Calculated properties

Formula	Case	Theory	Remark	Result
gaseous WSF4	name: tetrafluorosulfidotungsten	ωB97X-D3(BJ)	-	R_W–S 2.077 Å; central atom–ligand distance d(W–F) 1.850 Å; θ_min(F–W–F) 86 deg; maximum F–W–F valence angle 149 deg; angle subtended at W by F and S 106 deg
gaseous WSF3	name: trifluorosulfidotungsten	ωB97X-D3(BJ)	-	R_W–S 2.098 Å; length of the shortest bond between central W and ligand F 1.846 Å; longest W(center)–F(ligand) distance 1.866 Å; θ_min(F–W–F) 96 deg; maximum F–W–F valence angle 132 deg; smallest angle between W–F and W–S bonds at the same W atom 105 deg
gaseous WSCl2⁺	doublet, cation of: dichlorosulfidotungsten	ωB97X-D3(BJ)	-	R_W–S 2.050 Å; central atom–ligand distance d(W–Cl) 2.180 Å; bond angle ∠(Cl–W–Cl) 128 deg; angle subtended at W by Cl and S 112 deg
gaseous WS⁻	quartet, anion of: tungsten monosulfide	ωB97X-D3(BJ)	a ground state's spin is unsure	R_W–S 2.149 Å
gaseous WSF2⁺	doublet, cation of: difluorosulfidotungsten	ωB97X-D3(BJ)	-	R_W–S 2.050 Å; central atom–ligand distance d(W–F) 1.804 Å; bond angle ∠(F–W–F) 133 deg; angle subtended at W by F and S 111 deg
gaseous WSCl2	name: dichlorosulfidotungsten	ωB97X-D3(BJ)	a ground state's spin is unsure	R_W–S 2.086 Å; central atom–ligand distance d(W–Cl) 2.260 Å; bond angle ∠(Cl–W–Cl) 121 deg; angle subtended at W by Cl and S 119 deg
gaseous WSCl3	name: trichlorosulfidotungsten	ωB97X-D3(BJ)	-	R_W–S 2.085 Å; length of the shortest bond between central W and ligand Cl 2.238 Å; longest W(center)–Cl(ligand) distance 2.250 Å; θ_min(Cl–W–Cl) 100 deg; maximum Cl–W–Cl valence angle 112 deg; smallest angle between W–Cl and W–S bonds at the same W atom 108 deg